A sheet of 4H-SnS2 (P63mc) (3 layers) was studied in PBE+D3(BJ) (remark: doubtful), where its electron affinity χ equals 5.33 eV. Measurements on SnS2 (P-3m1) find an electron affinity of 4.16 eV (single crystal, 300 K, slight surface contamination, possible band bending, XPS and IPES).
A (110)-oriented film of cadmium(II) telluride (around 9 Å in thickness) was studied in LDA, where its electron affinity χ equals 3.85 eV.
Within HSE06@PBE, the (100) surface plane of tetragonal zirconium(IV) oxide (slab thickness = 3.6 Å) is found to have an electron affinity χ of 1.88 eV. In the lab, ZrO2 (phase not stated) shows an electron affinity of 2.5 eV.
Within PBE+D3, a two-dimensional (2D) nanosheet of Ga2SeTe (P3m1) (2-layer slab) (remark: doubtful) is found to have an electron affinity χ of 4.51 eV.
The (100) surface plane of ORb (Immm) (slab thickness = 8.3 Å) was studied in HSE06@PBE, where its electron affinity χ equals 0.84 eV.
The (001) surface plane of trirutile-type magnesium ditantalate (slab thickness = 13.8 Å) was studied in HSE06@PBE, where its electron affinity χ equals 4.04 eV.
Within r²SCAN, the (101) surface plane of rutile (titanium(IV) oxide) (slab thickness = 12.5 Å) is found to have an electron affinity χ of 4.62 eV. Measurements on TiO2 (rutile, P42/mnm) find an electron affinity of 4 eV.
The (0001) surface of beta-Si3N4 (P63/m) (4.4 Å film) was studied in GGA-PBE, where its electron affinity χ equals 4.53 eV. As measured, Si3N4 (amorphous) has an electron affinity of 2.1 eV.